Simulation summary

Crystal, Space group, Case, Theory, Remark, Result
PtSmGe, Pnma, -, r2SCAN, -, "ρel-ph (T = 300 K, lowest-resistivity direction) 33.89 μΩ-cm"
KZrSnF7, Pmna, -, "PBE0, of the electrons alone, at long wavelengths", -, birefringence 0.019; index of refraction (n) 1.572
NaCd2InTe4, I-42m, -, r2SCAN+rVV10, -, theoretical minimum direct band gap 1.36 eV
BiLuBa2O6, R-3, -, r2SCAN0, -, static relative permittivity 21.8
ordered AgGaTe0.5Se1.5, C2, -, r2SCAN, -, ΔEf -0.48 eV per atom
Y2BaO2, I4/mmm, -, r2SCAN, -, average volume per atom 29.2 Å³ per atom
cubic NbBaO3, -, -, r2SCAN, -, transport spin polarisation Pt (negative for minority spin) 0.00 %; min. plasma freq. over all directions 4.69 eV; largest plasma energy ħω_p along any direction 4.69 eV; resistivity–MFP product 15.2 10⁻¹⁶ Ω m²; resistivity–mean free path product along the most favorable axis 15.2 10⁻¹⁶ Ω m²; ρλ figure of merit along the least favorable axis 15.2 10⁻¹⁶ Ω m²
ZrCaGeO5, P-1, -, "r2SCAN with independent particles and HSE06's gap, at 589 nm", -, birefringence at 589 nm (if below the direct band gap) 0.083; sub-direct-gap refractive index n(589 nm) 1.88
ZnRh, Pm-3m, -, r2SCAN, -, net spin moment 0.00 μ_B/atom
Sr7Mo4O19, C2/m, -, r2SCANh, -, net spin moment 0.00 μ_B/atom
ferrotapiolite (ferrous tantalate), -, (110) surface, r2SCAN, -, ionization energy 4.71 eV
In2CuAsTe2, Cc, -, r2SCAN+rVV10, -, mass density 5.88 g/cc; formation energy with respect to competing phases 15 meV per atom; E_coh 3.24 eV per atom
BaAl4O7, C2/c, -, HSE06, -, net spin moment 0.00 μ_B/atom
PbSb2O6 (lead metaantimonate), P-31m, -, DD-r2SCANH with spin-orbit coupling, -, energy by which the lowest direct gap exceeds the band gap with the DD-r2SCANH functional 0.40 eV
V2FeO6, C2/c, element: Fe, PBEsol+U+V, -, average U value from linear response theory 8.12 eV; mean linear-response V (metal–ligand) 1.23 eV; d-projected weight at the valence-band maximum (VBM) within PBEsol+U+V 29 %
Ga2Sr3As4, C2/c, -, "MPB, on r2SCAN+rVV10 with the gap of HSE06", the shortest wavelength that was tried, min. wavelength for anomalous dispersion (negative β2) in a waveguide 1022 nm